Simulation summary

[r2SCAN+rVV10] Sr₄As₂Te (space group Fd3̄m, cubic), calculated at 300 K: median free path ℓ of the phonons that carry heat = 26 nm, median phonon group velocity (heat-carrying modes) = 1.6 km/s, median lifetime of heat-carrying phonons = 15 ps
[r2SCAN] TmAgSn (space group P63mc): plasma frequency ω_p = 2.1 eV, root mean square electron velocity on the Fermi surface = 0.56 ×10⁶ m/s, ħω_ln = 11 meV, Allen–Dynes root-mean-square phonon frequency ω_2 = 13 meV, product λ⟨ω²⟩ of electron-phonon coupling strength and mean-square phonon energy = 15 meV², phonon energy at 50% of the integrated e-ph coupling strength λ = 11 meV
[r2SCAN] Gd₂Pd₂O₅ (space group P4₂/m, tetragonal): 1D u_rms(Gd) at 298 K = 0.071 Å, 1D u_rms(Pd) at 298 K = 0.062 Å, 1D u_rms(O) at 298 K = 0.077 Å
[HSE06 + spin-orbit coupling] Cu2ZnIn2S5 (space group Cm): Seebeck coefficient S (undoped, DOS scattering, 600 K) = -959 uV/K, Seebeck coefficient S (undoped, DOS scattering, 900 K) = -643 uV/K
[HSE06 + spin-orbit coupling] CaRh2B2 (space group Fddd): S_undoped(300 K) = 3 uV/K, S_undoped(600 K) = 7 uV/K, S_undoped(900 K) = 13 uV/K
[r2SCAN] Fe₅B₂P (space group I4/mcm, tetragonal): rms thermal displacement of Fe atoms parallel to c at 298 K = 0.063 Å, root-mean-square displacement of iron perpendicular to the c axis at 298 K = 0.063 Å, rms thermal displacement of B atoms parallel to c at 298 K = 0.071 Å, root-mean-square displacement of boron perpendicular to the c axis at 298 K = 0.065 Å, rms thermal displacement of P atoms parallel to c at 298 K = 0.062 Å, root-mean-square displacement of phosphorus perpendicular to the c axis at 298 K = 0.063 Å
[r2SCAN] AuAsO₄ (space group I4̄, tetragonal): static k value = 6.8
[r2SCAN] CuSnSbS₄ (space group Imma, orthorhombic): 1D u_rms(Cu) at 0 K = 0.054 Å, 1D u_rms(Sn) at 0 K = 0.041 Å, 1D u_rms(Sb) at 0 K = 0.043 Å, 1D u_rms(S) at 0 K = 0.054 Å